Simulation summary

TmCoSi2 (Cmcm) | DFT (r2SCAN) | middle principal plasma frequency normalised by the highest 0.86 | flat-surface solar absorptance 46 % | luminous transmittance in daylight (10 nm film) 38 % | Q_LSP (−ε′/ε″) at 633 nm 0.00 | reflectance at 633 nm 45 % | reflectance contrast between polarisations at 633 nm 9 points
Co3Mo2Si (P6_3/mmc) | r2SCAN+rVV10 | middle principal plasma frequency normalised by the highest 0.87 | flat-surface solar absorptance 36 % | luminous transmittance in daylight (10 nm film) 11 % | Q_LSP (−ε′/ε″) at 633 nm 0.00 | reflectance at 633 nm 61 % | reflectance contrast between polarisations at 633 nm 2 points
Ga2Cu3Ca (P6/mmm) | DFT (r2SCAN) | middle principal plasma frequency normalised by the highest 0.73 | flat-surface solar absorptance 31 % | luminous transmittance in daylight (200 nm film) 0.00 % | Q_LSP (−ε′/ε″) at 555 nm 0.43 | reflectance at 555 nm 56 % | reflectance contrast between polarisations at 555 nm 17 points
Al2Ti5C3 (R-3m) | DFT (r2SCAN) | middle principal plasma frequency normalised by the highest 1 | flat-surface solar absorptance 49 % | luminous transmittance in daylight (200 nm film) 0.00 % | Q_LSP (−ε′/ε″) at 555 nm 0.00 | reflectance at 555 nm 45 % | reflectance contrast between polarisations at 555 nm 3 points
TiScB4 (P6/mmm) | r2SCAN+rVV10 | middle principal plasma frequency normalised by the highest 1 | flat-surface solar absorptance 49 % | luminous transmittance in daylight (10 nm film) 27 % | Q_LSP (−ε′/ε″) at 633 nm 0.00 | reflectance at 633 nm 44 % | reflectance contrast between polarisations at 633 nm 5 points
Zn17Mg2 (R-3m) | DFT (r2SCAN) | middle principal plasma frequency normalised by the highest 1 | flat-surface solar absorptance 20 % | luminous transmittance in daylight (200 nm film) 0.00 % | Q_LSP (−ε′/ε″) at 555 nm 1.05 | reflectance at 555 nm 79 % | reflectance contrast between polarisations at 555 nm 1 points
Zr4AlC3 (P63/mmc) | DFT (r2SCAN) | middle principal plasma frequency normalised by the highest 1 | flat-surface solar absorptance 50 % | luminous transmittance in daylight (200 nm film) 0.00 % | Q_LSP (−ε′/ε″) at 555 nm 0.00 | reflectance at 555 nm 46 % | reflectance contrast between polarisations at 555 nm 1 points
MnTb2C4 (Ibam) | DFT (r2SCAN) | middle principal plasma frequency normalised by the highest 0.74 | flat-surface solar absorptance 53 % | luminous transmittance in daylight (200 nm film) 0.00 % | Q_LSP (−ε′/ε″) at 555 nm 0.00 | reflectance at 555 nm 41 % | reflectance contrast between polarisations at 555 nm 15 points
Cu2YGe2 (I4/mmm) | r2SCAN+rVV10 | middle principal plasma frequency normalised by the highest 1 | flat-surface solar absorptance 45 % | luminous transmittance in daylight (10 nm film) 30 % | Q_LSP (−ε′/ε″) at 633 nm 0.08 | reflectance at 633 nm 51 % | reflectance contrast between polarisations at 633 nm 13 points
zinc-blende HgSe (F-43m) | r2SCAN+rVV10 (remark: only rough, in a semimetal) | middle principal plasma frequency normalised by the highest 1
Cu6Pd6La (Immm) | DFT (r2SCAN) | middle principal plasma frequency normalised by the highest 0.87 | flat-surface solar absorptance 39 % | luminous transmittance in daylight (10 nm film) 26 % | Q_LSP (−ε′/ε″) at 633 nm 0.24 | reflectance at 633 nm 58 % | reflectance contrast between polarisations at 633 nm 5 points
Bi8Cu3La4 (P-42m) | DFT (r2SCAN) | middle principal plasma frequency normalised by the highest 1 | flat-surface solar absorptance 45 % | luminous transmittance in daylight (200 nm film) 0.00 % | Q_LSP (−ε′/ε″) at 555 nm 0.00 | reflectance at 555 nm 45 % | reflectance contrast between polarisations at 555 nm 4 points
Sc5Ge3 (P6_3/mcm) | DFT (r2SCAN) | middle principal plasma frequency normalised by the highest 0.98 | flat-surface solar absorptance 51 % | luminous transmittance in daylight (10 nm film) 24 % | Q_LSP (−ε′/ε″) at 633 nm 0.00 | reflectance at 633 nm 51 % | reflectance contrast between polarisations at 633 nm 1 points
Pd5Te6 (C2/m) | DFT (r2SCAN) | middle principal plasma frequency normalised by the highest 0.95 | flat-surface solar absorptance 22 % | luminous transmittance in daylight (10 nm film) 40 % | Q_LSP (−ε′/ε″) at 633 nm 1.89 | reflectance at 633 nm 81 % | reflectance contrast between polarisations at 633 nm 4 points
ZrTi2O (Cmmm) | DFT (r2SCAN) | middle principal plasma frequency normalised by the highest 0.88 | flat-surface solar absorptance 43 % | luminous transmittance in daylight (10 nm film) 19 % | Q_LSP (−ε′/ε″) at 633 nm 0.01 | reflectance at 633 nm 58 % | reflectance contrast between polarisations at 633 nm 6 points
BeNb4C2 (Cmcm) | DFT (r2SCAN) | middle principal plasma frequency normalised by the highest 0.85 | flat-surface solar absorptance 45 % | luminous transmittance in daylight (10 nm film) 24 % | Q_LSP (−ε′/ε″) at 633 nm 0.00 | reflectance at 633 nm 53 % | reflectance contrast between polarisations at 633 nm 3 points